Compound, System, Method, "Ru–O distance in the transition state, breaking bond [Å]", "ν‡ (magnitude of the imaginary frequency, fixed slab) [cm-1]", net adsorbate charge at the transition state from Bader analysis [e], ZPE correction to the forward barrier [eV]
decomposition of adsorbed RuO(Me-amd) to adsorbed Ru(Me-amd) and adsorbed O on ruthenium (10-15), "Me-amd: N,N'-dimethylacetamidinate", rev-vdW-DF2, 3.12, 140, -1.25, -0.03